chalcopyrite CuBSe$_2$ ((001) biaxial strain, ε = -4.5%) was studied in SOGGA11-X, where its theoretical band gap equals 4.55 eV. BaCoGa6 (space group P4/mmm) was studied in GGA-PBEsol, where its volume equals 18.9 Å³/atom. Within HSE, MgCd$_2$Zn$_3$S$_6$ (space group P3m1, trigonal) is found to have a theoretical smallest direct gap of 2.575 eV and a hole mass (harmonic mean over directions) of 0.618 m_e. WTaPd$_4$ (space group P4/mmm, tetragonal) was studied in AM05, where its density of states within about 0.2 eV of the Fermi level equals 0.747 states/eV per atom.